Computed values

DFT (r2SCAN) gives Ca1 Ge3 Rh1 (I4mm) an elastic shear modulus of 32.9 GPa, an E of 88.4 GPa, a Poisson's ratio σ of 0.34, a theoretical density of 6.21 g cm⁻³, a bulk modulus (K) of 92.8 GPa and an elastic anisotropy index Aᵁ of 0.03. DFT (r2SCAN) predicts that BiMoO4F (P21/c) has an elastic shear modulus of 27.7 GPa, an E of 72.5 GPa, a Poisson's ratio σ of 0.31, a theoretical density of 6.07 g cm⁻³, a bulk modulus (K) of 62.9 GPa and an elastic anisotropy index Aᵁ of 0.45. DFT (r2SCAN) gives YTi2Ir2 (I4/mmm) an elastic shear modulus of 36.6 GPa, an E of 102 GPa, a Poisson's ratio σ of 0.39, a theoretical density of 9.85 g cm⁻³, a bulk modulus (K) of 156 GPa and an elastic anisotropy index Aᵁ of 0.52. DFT (r2SCAN) predicts that Cu3 Ga1 S4 (I-42m) has an elastic shear modulus of 26.5 GPa, an E of 72.4 GPa, a Poisson's ratio σ of 0.36, a theoretical density of 4.50 g cm⁻³, a bulk modulus (K) of 88.3 GPa and an elastic anisotropy index Aᵁ of 1.4.